Calculated properties

With r2SCAN meta-GGA, we obtain for a neutral Si vacancy (site 2 of 2) in TiMoSi2C4 (P3m1) (32-atom cell) an average nearest-neighbor outward relaxation at the defect site of 0.259 angstrom and a maximum change in position of a host atom of 0.303 angstrom.

With GGA-PBEsol, we obtain for a neutral vacant Au site (site 4 of 4) in triclinic Au4InSi (P-1) (36-atom cell) (remark: doubtful: the result may have an error that comes from the set-up or the analysis) an average nearest-neighbor outward relaxation at the defect site of -0.080 angstrom.

With r2SCAN meta-GGA, we obtain for a neutral O vacancy (next to 1 Rh and 2 Ta) in RhTaO4 (P2/c) (48-atom cell) an average nearest-neighbor outward relaxation at the defect site of 0.007 angstrom and a maximum change in position of a host atom of 0.230 angstrom.

With r2SCAN meta-GGA, we obtain for a neutral vacant Cs site in tetragonal Cs2NbOCl5 (I4mm) (36-atom cell) an average nearest-neighbor outward relaxation at the defect site of 0.061 angstrom and a maximum change in position of a host atom of 0.214 angstrom.

With r2SCAN meta-GGA, we obtain for a neutral vacant Sc site (8-fold site) in tetragonal Sc3Ir2Cu (P4/mmm) (24-atom cell) an average nearest-neighbor outward relaxation at the defect site of -0.023 angstrom and a maximum change in position of a host atom of 0.093 angstrom.

With r2SCAN meta-GGA, we obtain for a neutral vacant Ge site in monoclinic AgGeAsO5 (C2/c) (32-atom cell) an average nearest-neighbor outward relaxation at the defect site of 0.160 angstrom and a maximum change in position of a host atom of 0.661 angstrom.

With r2SCAN meta-GGA, we obtain for a neutral vacant In site (site 2 of 2) in monoclinic Y3Sc3In2N8 (Pm) (32-atom cell) an average nearest-neighbor outward relaxation at the defect site of 0.132 angstrom and a maximum change in position of a host atom of 0.167 angstrom.

Calculations on neutral Ti on the Rh site in tetragonal BaTiRhP2 (I-4m2) (25-atom cell) with r2SCAN meta-GGA yield an average nearest-neighbor outward relaxation at the defect site of 0.019 angstrom and a maximum change in position of a host atom of 0.112 angstrom.

With r2SCAN meta-GGA, we obtain for a neutral La vacancy in SrLaAuGe (F-43m) (32-atom cell) an average nearest-neighbor outward relaxation at the defect site of 0.221 angstrom and a maximum change in position of a host atom of 0.322 angstrom.

Calculations on a neutral vacant Zn site (12-fold site) in hexagonal LaPt4Zn6 (P-6m2) (33-atom cell) with r2SCAN meta-GGA yield an average nearest-neighbor outward relaxation at the defect site of -0.039 angstrom and a maximum change in position of a host atom of 0.149 angstrom.

Calculations on a neutral vacant C site (site 1 of 2) in trigonal TaNb2CN2 (P3m1) (48-atom cell) with r2SCAN meta-GGA yield an average nearest-neighbor outward relaxation at the defect site of 0.018 angstrom and a maximum change in position of a host atom of 0.040 angstrom.

Calculations on a neutral O vacancy (4-fold site) in SrLaTi2O6 (I-42m) (40-atom cell) with r2SCAN meta-GGA yield an average nearest-neighbor outward relaxation at the defect site of 0.001 angstrom and a maximum change in position of a host atom of 0.228 angstrom.

With r2SCAN meta-GGA, we obtain for a neutral vacant Mg site in tetragonal Mg2ScPd3 (P4/mmm) (48-atom cell) an average nearest-neighbor outward relaxation at the defect site of -0.025 angstrom and a maximum change in position of a host atom of 0.128 angstrom.

With GGA-PBEsol, we obtain for a neutral Se vacancy (next to 1 Cd and 3 Hg) in BeCdHg6Se8 (P-42m) (32-atom cell) an average nearest-neighbor outward relaxation at the defect site of -0.356 angstrom and a maximum change in position of a host atom of 0.989 angstrom.

Calculations on a neutral vacant Pd site (site 2 of 3) in tetragonal HfPd5In4 (P4/mmm) (40-atom cell) with r2SCAN meta-GGA yield an average nearest-neighbor outward relaxation at the defect site of -0.039 angstrom and a maximum change in position of a host atom of 0.174 angstrom.

Calculations on a neutral vacant Tl site in monoclinic Na2TlInS4 (P2/m) (32-atom cell) with r2SCAN meta-GGA yield an average nearest-neighbor outward relaxation at the defect site of 0.056 angstrom and a maximum change in position of a host atom of 0.085 angstrom.

With r2SCAN meta-GGA, we obtain for neutral Fe on the Co site (site 3 of 3) in tetragonal Fe13Co3 (P4/mmm) (32-atom cell) an average nearest-neighbor outward relaxation at the defect site of 0.019 angstrom and a maximum change in position of a host atom of 0.020 angstrom.

Calculations on a neutral vacant Cd site in monoclinic Mg2CdSn3O6 (Cm) (48-atom cell) with r2SCAN+D3(BJ) yield an average nearest-neighbor outward relaxation at the defect site of 0.060 angstrom and a maximum change in position of a host atom of 0.319 angstrom.

With r2SCAN meta-GGA, we obtain for neutral P on the In site (site 4 of 6) in rhombohedral In6Al2P7Sb (R3m) (48-atom cell) an average nearest-neighbor outward relaxation at the defect site of -0.038 angstrom and a maximum change in position of a host atom of 0.110 angstrom.

Calculations on neutral Ge on the Ga site (site 3 of 3) in tetragonal Sr2ZnGa4Ge3 (P-4m2) (30-atom cell) with r2SCAN meta-GGA yield an average nearest-neighbor outward relaxation at the defect site of 0.045 angstrom and a maximum change in position of a host atom of 0.115 angstrom.

Calculations on a neutral vacant Pt site (site 1 of 5) in tetragonal RuPt14Pd (P4/mmm) (32-atom cell) with r2SCAN meta-GGA yield an average nearest-neighbor outward relaxation at the defect site of -0.067 angstrom and a maximum change in position of a host atom of 0.078 angstrom.

With r2SCAN meta-GGA, we obtain for a neutral Si vacancy (10-fold site) in Y5Si3 (I4/mcm) (32-atom cell) an average nearest-neighbor outward relaxation at the defect site of 0.074 angstrom and a maximum change in position of a host atom of 0.254 angstrom.

Calculations on a neutral vacant Ge site (site 2 of 4) in triclinic Sn3Ge2Si2 (P1) (28-atom cell) with GGA-PBEsol (remark: doubtful: a label or description may not fit the structure that was computed) yield an average nearest-neighbor outward relaxation at the defect site of -0.545 angstrom.

With r2SCAN meta-GGA, we obtain for a neutral vacant C site in tetragonal Ir2Ni4In2C (P4/mmm) (36-atom cell) an average nearest-neighbor outward relaxation at the defect site of -0.040 angstrom and a maximum change in position of a host atom of 0.132 angstrom.